Simulation summary

Fr3BrF2 (Immm, #71)
functional: r2SCAN + SOC
spin splitting of the valence band: 0.00 meV
valence-band spin-splitting constant: 0.00 eV Å
conduction-electron spin splitting: 0.00 meV
CB spin-splitting coefficient α: 0.00 eV Å

PdRbSe (C2/m, #12)
functional: r2SCAN+rVV10
closest Pd–Se contact distance: 2.44 Å
closest Rb–Pd contact distance: 3.31 Å